Computed values

With HSE06 ΔSCF on r²SCAN+rVV10 geometries, we obtain for a surface Si atom (bonded to 3 Si, and to S of the adsorbate; 0.5 Å below the adsorbate-free surface's top heavy atom; one of 2 alike) beside adsorbed atomic S on clean (100) surface of silicon with p(2×2) ordering of buckled dimers (surface coverage 0.85 nm⁻²) (remark: its lab check passed, but had no case like this) a core-level Si 2p3/2 binding energy (from the vacuum level of the adsorbate-free surface, calibrated to one measured line) of 104.45 eV and a core-level Si 2p3/2 binding-energy shift (relative to the substrate's own line) of 0.15 eV.

Calculations on a surface Si atom (bonded to 3 O, and to O of the adsorbate; 1.4 Å below the adsorbate-free surface's top heavy atom) beside reacted atomic O (turned into HO2 (with OH from the slab, on Si)) on α-cristobalite SiO2(101) with 4.9 single silanols per nm² (coverage 0.61 per nm²) with HSE06 ΔSCF on r²SCAN+rVV10 geometries (remark: its lab check passed, but had no case like this; other products may be lower) yield a core-level Si 2p3/2 binding energy (from the vacuum level of the adsorbate-free surface, calibrated to one measured line) of 108.72 eV and a core-level Si 2p3/2 binding-energy shift (relative to the substrate's own line) of 0.03 eV.